DFT results

crystal & symmetry & case & functional & E(ε) − E(0) [meV/atom] & half-trace of the in-plane stress tensor (compression negative) [GPa] \\
\hline
GeSi2O6 & C222 & -0.75% biaxial strain in the (001) plane & PBEsol & 0.709 & -0.862 \\
TiGeO4 & Cmmm & +1% biaxial strain in the (100) plane & PBE & 3.087 & 5.132 \\